Calculated properties

Formula & Space group & Case & Theory & Remark & Result \\
\hline
elemental silicon (Si) & - & complex of interstitial N and a Ge substitutional ($\mathrm{N_{i}}$–$\mathrm{Ge_{Si}}$), spin magnetic moments of 1 and 0 μB in charge states 0 and -1, respectively, metastable in charge state 0 & HISS & other motions may carry the capture; such barriers missed their lab check, and real ones can be far lower & Marcus capture barrier (hole capture at charge -1) 0.17 eV \\
3C-carborundum & - & Si self-interstitial ($\mathrm{Si_{i}}$), N↑ − N↓ equivalent to 0 μB at q = +4 and 1 μB at q = +3 & DFT-HSE06 & depends on the cell's size; such barriers missed their lab check, and real ones can be far lower & Marcus capture barrier (electron capture at charge +4) 0.82 eV; classical capture barrier from the configuration-coordinate curves (hole capture at charge +3) 1.80 eV \\
zinc-blende GaAs & F-43m & vacancy of As next to interstitial H, net spin 1 μB at charge +1 and 0 μB at charge 0 & HISS & one charge is never the lowest (negative U); one vibration describes it poorly; other motions may carry the capture; from an extrapolated curve; such barriers missed their lab check, and real ones can be far lower & Marcus capture barrier (electron capture at charge +1) 0.02 eV \\